* CH₂C(CH₂)CO(ads) → CH₂CCH₂(ads) + CO(ads) on Ru(10-11): harmonic transition-state theory on optB88-vdW//rev-vdW-DF2 (remark: the same calculation in rev-vdW-DF2 missed its lab check on barriers) base-10 logarithm of the forward reaction rate constant in s⁻¹ at 200 °C 8.7, base-10 logarithm of the forward reaction rate constant in s⁻¹ at 300 °C 9.7, base-10 logarithm of the forward reaction rate constant in s⁻¹ at 400 °C 10.3, log10 of the reverse reaction rate per site in s⁻¹ at unit coverages and 300 °C 2.7
* the reaction CH2C* + O* → CHC* + OH* on Mo(321): harmonic transition-state theory on rev-vdW-DF2 (remark: this method missed its lab check on barriers) log10 k_fwd (s⁻¹ per site, unit coverages) at 200 °C 1.1, log10 k_fwd (s⁻¹ per site, unit coverages) at 300 °C 3.3, log10 k_fwd (s⁻¹ per site, unit coverages) at 400 °C 4.8, log10 of the reverse reaction rate per site in s⁻¹ at unit coverages and 300 °C 3.4